{"formula": "indium lead phosphide In2PbP2", "sg": "Cmcm, no. 63", "case": "-1.6% [100] uniaxial strain", "xc": "DFT (PBE)", "strain energy per atom [meV/atom]": 2.448, "uniaxial stress σ (positive in tension) [GPa]": -1.827}
{"formula": "lanthanum aluminum oxide (LaAlO3)", "sg": "C2/m, no. 12", "measured": "LaAlO3 (pseudocubic perovskite, R-3c): density 6.51 g/cm³ (single crystal, 298 K)", "xc": "DFT (PBE)", "density ρ [g/cm^3]": 5.129, "nearest-neighbor distance averaged over all atoms [Å]": 1.993, "unit-cell edge length a [Å]": 13.57, "unit-cell edge length b [Å]": 3.508, "unit-cell edge length c [Å]": 6.474, "angle between the a and c axes of the conventional cell [degrees]": 115.9}
{"formula": "hafnium(IV) telluride (HfTe2)", "sg": "P-3m1, no. 164", "case": "-2% isotropic strain within the (0001) plane", "xc": "PBE+D3(BJ)", "DOS within ~0.2 eV of EF [states/eV per atom]": 0.318, "⟨vF⟩ [10⁵ m/s]": 5.703, "strain energy per atom [meV/atom]": 6.377, "mean in-plane stress (negative in compression) [GPa]": -1.838}
{"formula": "Mn-Rh-Co compound MnRh6Co", "sg": "P-6m2, no. 187", "xc": "MACE-MPA-0 (machine-learned potential)", "remark": "without LO-TO splitting", "ω_max(Γ) [cm⁻¹]": 227}
{"formula": "MoSeTe", "case": "sheet", "xc": "WC", "CBM depth below vacuum [eV]": 3.7}
{"formula": "GeSi2", "sg": "P-3m1, no. 164", "case": "+2% isotropic strain within the (0001) plane", "xc": "SevenNet-0 (machine-learned potential)", "frequency of the lowest Γ-point optical mode (negative values denote imaginary frequencies) [cm⁻¹]": 76.83}
{"formula": "copper gallium selenide (CuGaSe2)", "sg": "Pmn21, no. 31", "case": "-1% isotropic strain within the (100) plane", "xc": "PET-MAD-S 1.6 (machine-learned potential)", "strain energy per atom [meV/atom]": 1.637, "mean in-plane stress (negative in compression) [GPa]": -1.165}
{"formula": "NiB", "sg": "Cmcm", "case": "+1.5% uniaxial strain along [001], other dimensions held", "xc": "PET-MAD-S 1.6 (machine-learned potential)", "remark": "without LO-TO splitting", "ω_max(Γ) [cm⁻¹]": 705}
{"formula": "Ag-Cu-Sn compound AgCu2Sn", "sg": "Amm2, no. 38", "xc": "DFT (PBEsol)", "maximum distance from Ag to its first-shell neighbors [Å]": 3.024}
{"formula": "In4P2AsSb", "sg": "P-42m, no. 111", "xc": "DFT (PBE)", "average volume per atom [Å³ per atom]": 30}
{"formula": "strontium calcium ruthenium oxide SrCaRu2O6", "sg": "Imm2, no. 44", "case": "-1.5% [100] uniaxial strain", "xc": "DFT (PBEsol)", "average volume per atom [Å³ per atom]": 12}
{"formula": "WMo3SSe7", "case": "freestanding sheet, both in-plane lattice constants changed by -1%", "xc": "HSE06@PBE", "calculated minimum direct band gap [eV]": 2.067}
{"formula": "Ba4ScSbTa2O12", "sg": "P4/mmm, no. 123", "case": "uniaxial strain ∥ [110]: +2%, transverse dimensions constant", "xc": "DFT (PBEsol)", "nearest-neighbor distance averaged over all atoms [Å]": 2.187, "d_min(Sc–first shell) [Å]": 2.008, "maximum distance from Sc to its first-shell neighbors [Å]": 2.229}
{"formula": "TaSi2C3", "sg": "P3m1", "xc": "SevenNet-l3i5 (machine-learned potential)", "enthalpy of formation [eV/atom]": -0.1}
{"formula": "rubidium scandium ruthenium oxide RbScRu2O6", "sg": "I-42m, no. 121", "xc": "DFT (PBEsol)", "density ρ [g/cm^3]": 6.221, "nearest-neighbor distance averaged over all atoms [Å]": 2.043, "unit-cell edge length a [Å]": 5.524, "unit-cell edge length c [Å]": 7.499, "avg. NN distance at the Rb site (20 neighbors) [Å]": 2.998}
{"formula": "MnFeNi6", "sg": "P4/mmm", "case": "+2.4% biaxial strain in the (110) plane", "xc": "DFT (PBEsol)", "DOS within ~0.2 eV of EF [states/eV per atom]": 0.761, "spin polarisation near the Fermi level [%]": -41.95, "maximum local spin moment [μB]": 3.445}
{"formula": "tantalum niobium nitride TaNb5N6", "sg": "P-6m2, no. 187", "xc": "DFT (PBE)", "unit-cell edge length a [Å]": 2.981, "unit-cell edge length c [Å]": 16.72, "density ρ [g/cm^3]": 9.416, "nearest-neighbor distance averaged over all atoms [Å]": 2.212, "d_min(Nb–first shell) [Å]": 2.211, "maximum distance from Nb to its first-shell neighbors [Å]": 2.224}
{"formula": "BiMn2CoO6", "sg": "Cmc21", "xc": "PBE+U", "calculated band gap on the k-point mesh, which may exceed the true gap (0 if below 0.1 eV) [eV]": 0.53}
{"formula": "LiTiO2", "sg": "I41/amd", "xc": "optB88-vdW", "DOS within ~0.2 eV of EF [states/eV per atom]": 0.322}
{"formula": "alpha-quartz silicon dioxide", "sg": "P3121, no. 152", "case": "ε_biax = +2.4% in the (0001) plane, all other strains zero", "measured": "SiO2 (amorphous): electron mass 0.5 m_e (film, tunnelling effective mass, thermally grown thin oxide, Fowler-Nordheim tunnelling)", "xc": "PW91", "electron effective mass [m_e]": 0.75}
{"formula": "Ta-Nb-Ni-Al compound TaNbNi2Al4", "sg": "Cm, no. 8", "xc": "RPBE", "DOS within ~0.2 eV of EF [states/eV per atom]": 0.792}
{"formula": "hafnium ruthenium molybdenum nitride HfRuMoN3", "sg": "I4mm, no. 107", "xc": "r²SCAN+rVV10", "DOS within ~0.2 eV of EF [states/eV per atom]": 0.693}
{"formula": "CoAg", "sg": "P4/nmm", "xc": "MACE-MPA-0 (machine-learned potential)", "frequency of the lowest Γ-point optical mode (negative values denote imaginary frequencies) [cm⁻¹]": 74.66}
{"formula": "AlB3N4", "sg": "Pmm2, no. 25", "xc": "PBE+D3(BJ)", "unit-cell edge length a [Å]": 2.638, "unit-cell edge length b [Å]": 6.663, "unit-cell edge length c [Å]": 4.706, "density ρ [g/cm^3]": 2.317, "nearest-neighbor distance averaged over all atoms [Å]": 1.499, "d_min(B–first shell) [Å]": 1.366}